{"compound": "Ni2Si", "space_group": "Pnma", "system": "interstitial W (W_i) diffusion, lattice constants ordered as b < a < c", "method": "PBEsol on r2SCAN geometries", "remark": "not checked against measurements; the whole cell distorts, so it may depend on the cell's size", "Em along [010] [eV]": 1.84, "migration barrier in all three dimensions [eV]": 2.24, "solution energy at the highest saddle point, relative to bulk W [eV]": 6.37}
{"compound": "diffusion of the pair of substitutional P and a vacancy on Al sites along the Σ5 (310)[001] symmetric tilt grain boundary in CsCl-type IrAl", "method": "DFT (PBEsol)", "remark": "not checked against measurements; a path might leave an antisite behind", "Em along [1-30] [eV]": 4.16, "lowest activation energy for migration along the boundary minus that in the bulk [eV]": -0.97, "migration barrier in the easiest direction minus the bulk's, plus the segregation energy [eV]": -2.51}
{"compound": "diffusion of the interstitial B along the coincidence interface of C54 TiSi2(001) with Si-terminated 3C-SiC(111)", "system": "interface built from 3 and 7 surface cells respectively, rotated 10.7° relative to each other, SiC strain components 1.6% and 1%, shortest cell edge a and longest c", "method": "r2SCAN meta-GGA", "remark": "this method missed its lab check; an idealized interface", "Em along [110] [eV]": 1.78, "migration barrier in the plane, perpendicular to [110] [eV]": 1.78, "lowest activation energy for migration along the boundary minus that in the bulk [eV]": 0.07, "migration barrier in the easiest direction minus the bulk's, plus the segregation energy [eV]": -0.35}
{"compound": "RhAl", "space_group": "Pm-3m", "system": "Na migration by the vacancy mechanism, on Rh's site, paired with a vacancy of Rh", "method": "r2SCAN meta-GGA", "remark": "not checked against measurements; an upper bound; activation energies built on it missed their lab check", "migration barrier in all three dimensions [eV]": 3.56, "energy of the highest solute–vacancy exchange transition state above the lowest-energy solute–vacancy pair [eV]": 1.58}
{"compound": "Mo2C", "space_group": "Pbcn", "system": "vacancy-mediated Ge diffusion, on the Mo site, paired with a V_Mo, axes a < c < b", "method": "RPBE on r2SCAN geometries", "remark": "not checked against measurements; activation energies built on it missed their lab check", "Em along [001] [eV]": 3.39, "in-plane (010) migration barrier, upper bound [eV]": 3.44, "Em (3D), upper bound [eV]": 3.49, "energy of the highest solute–vacancy exchange transition state above the lowest-energy solute–vacancy pair [eV]": 3.39}
{"compound": "TaN", "space_group": "P-62m", "system": "vacancy-mediated Pt diffusion, substitutional on the Ta site, paired with V_Ta", "method": "PBEsol on r2SCAN geometries", "remark": "not checked against measurements; activation energies built on it missed their lab check", "Em along [001] [eV]": 3.66, "Em (3D), upper bound [eV]": 5.36, "energy of the highest solute–vacancy exchange transition state above the lowest-energy solute–vacancy pair [eV]": 3.66}
{"compound": "diffusion of the interstitial C along the coincidence interface of tetragonal MoSi2(110) with N-terminated wurtzite AlN(000-1)", "system": "matched at 4:9 surface cells, rotated by 0.1°, AlN strained by -2.8% and -3.1%", "method": "RPBE", "remark": "the same calculation in r2SCAN missed its lab check; an idealized interface", "Em along [-111] [eV]": 1.04, "migration barrier in the plane, perpendicular to [-111] [eV]": 1.04, "lowest activation energy for migration along the boundary minus that in the bulk [eV]": 0.68, "migration barrier in the easiest direction minus the bulk's, plus the segregation energy [eV]": -2.47}
{"compound": "diffusion of the interstitial C along the coincidence interface of NiAl(110) with Ru(0001)", "system": "near-coincidence match 8:15, rotated through 30°, Ru layer strained in plane by -0.2% and -2.2%", "method": "r2SCAN meta-GGA", "remark": "this method missed its lab check; an idealized interface", "Em along [001] [eV]": 1.91, "Em along [1-10] [eV]": 1.27, "lowest activation energy for migration along the boundary minus that in the bulk [eV]": 0.84, "migration barrier in the easiest direction minus the bulk's, plus the segregation energy [eV]": -1.53}
{"compound": "TiSi", "space_group": "Pnma", "system": "vacancy-mediated Os diffusion, Ti-site substitution plus Ti vacancy, b < c < a cell convention", "method": "RPBE on r2SCAN geometries", "remark": "not checked against measurements; activation energies built on it missed their lab check", "Em along [010] [eV]": 3.09, "Em (3D), upper bound [eV]": 3.52, "energy of the highest solute–vacancy exchange transition state above the lowest-energy solute–vacancy pair [eV]": 2.60}
{"compound": "Ru", "space_group": "P6_3/mmc", "system": "vacancy-mediated Ir diffusion, substitutional on the Ru site, paired with V_Ru", "method": "r2SCAN meta-GGA", "remark": "not checked against measurements", "barrier to migration parallel to the (001) plane [eV]": 2.56, "Em (3D), upper bound [eV]": 2.67, "energy of the highest solute–vacancy exchange transition state above the lowest-energy solute–vacancy pair [eV]": 2.56, "solute–vacancy binding energy (positive = attractive) [eV]": 0.11}
{"compound": "Ni2Al3", "space_group": "P-3m1", "system": "vacancy-mediated Re diffusion, substitutional on the Al site, paired with V_Al", "method": "r2SCAN meta-GGA", "remark": "not checked against measurements; activation energies built on it missed their lab check", "barrier to migration parallel to the (001) plane [eV]": 1.47, "Em (3D), upper bound [eV]": 1.75, "energy of the highest solute–vacancy exchange transition state above the lowest-energy solute–vacancy pair [eV]": 1.47}
{"compound": "NbAl3", "space_group": "I4/mmm", "system": "vacancy-mediated Y diffusion, substitutional on the Al site, paired with V_Al", "method": "RPBE on r2SCAN geometries", "remark": "not checked against measurements; activation energies built on it missed their lab check", "barrier to migration parallel to the (001) plane [eV]": 1.60, "Em (3D), upper bound [eV]": 2.21, "energy of the highest solute–vacancy exchange transition state above the lowest-energy solute–vacancy pair [eV]": 1.60}
{"compound": "VN", "space_group": "P-6m2", "system": "Mn migration by the vacancy mechanism, on V's site, paired with a vacancy of V", "method": "RPBE on r2SCAN geometries", "remark": "not checked against measurements; activation energies built on it missed their lab check", "barrier to migration parallel to the (001) plane [eV]": 2.28, "Em (3D), upper bound [eV]": 2.53, "energy of the highest solute–vacancy exchange transition state above the lowest-energy solute–vacancy pair [eV]": 1.87}
{"compound": "Ti2AlN", "space_group": "P6_3/mmc", "system": "vacancy-mediated Rh diffusion, substitutional on the Al site, paired with V_Al", "method": "PBEsol on r2SCAN geometries", "remark": "not checked against measurements; activation energies built on it missed their lab check", "barrier to migration parallel to the (001) plane [eV]": 0.85, "energy of the highest solute–vacancy exchange transition state above the lowest-energy solute–vacancy pair [eV]": 0.74}
{"compound": "Mo3Al", "space_group": "Pm-3n", "system": "Au migration by the vacancy mechanism, on Mo's site, paired with a vacancy of Mo", "method": "r2SCAN meta-GGA", "remark": "not checked against measurements; an upper bound; activation energies built on it missed their lab check", "Em along [010] [eV]": 3.68, "Em (3D), upper bound [eV]": 4.12, "energy of the highest solute–vacancy exchange transition state above the lowest-energy solute–vacancy pair [eV]": 2.51}
{"compound": "IrSi", "space_group": "Pnma", "system": "interstitial Ni (Ni_i) diffusion, lattice constants ordered as b < a < c", "method": "optB86b-vdW on r2SCAN geometries", "remark": "not checked against measurements", "Em along [010] [eV]": 1.92, "migration barrier in all three dimensions [eV]": 2.45, "solution energy at the highest saddle point, relative to bulk Ni [eV]": 2.58}